Compound; Case; Theory; Remark; Result
Al2O3(0001) (α phase, clean surface); "C atom (bonded to 2 H, C and Al; C-C 1.54 Å, C-Al 2.00 Å) of intact adsorbed AlEt3, surface coverage 0.73 nm⁻²"; r2SCAN ΔSCF on r2SCAN+rVV10 geometries; "its lab check passed, but had no case like this; at best metastable, as a reacted form is lower"; core-level C 1s binding energy (from the vacuum level of the adsorbate-free surface, calibrated to one measured line) 288.22 eV
RuO2⁻ formation by electron attachment to gas-phase RuO2F with loss of a neutral fluorine atom; -; r2SCAN-D4//ωB97X-D3(BJ); not checked against measurements; thermochemical threshold energy at 0 K 2.32 eV
amorphous Si3N4 with surface densities of 4.3 NH2 and 4.3 NH per nm²; "reaction N-H* + HfCp2Cl2 → N-Hf(C5H5)2Cl* + HCl (HfCp2Cl2 = dichlorobis(cyclopentadienyl)hafnium) at a full inhibitor layer of acetylacetone (enol) (bound by Hacac + NH2* → C5H7O2* + NH3; 3.4 per nm²), less one molecule per cell,, 1.16 nm² supercell, gas pressure 10 Pa"; transition-state theory on rev-vdW-DF2//r2SCAN+rVV10; "not checked against measurements; from a constrained structure, not a true saddle; its edge-sharing tetrahedra may be unusually reactive; one patch of a glass that a learned potential made; the products lie above the transition state; the slab has a lower form; with estimated vibrations"; "Arrhenius activation energy of the reaction from the adsorbed state (250 °C) 2.74 eV; log10 of the rate constant of the reaction from the adsorbed state in s⁻¹ (250 °C) -15.1; log10 of the reaction probability per collision (250 °C) -25.0"
bare (100) facet of MgO; reaction MgCl2* + PMe3(g) → MgCl2(PMe3)* at a top Mg atom (originally bonded to 5 O), 1.41 nm² slab cell; HSE06-D3(BJ)//r2SCAN+rVV10; "not checked against measurements; a state may be metastable"; reaction energy of the ligand's uptake -1.10 eV